Computed values

Q: What does SG4 give for the (11-20) surface of AgNiS2 in P63/mmc (5.0 Å film)?
A: The near-Fermi-level density of states (DOS, window half-width ≈ 0.2 eV) is 0.554 states/eV per atom.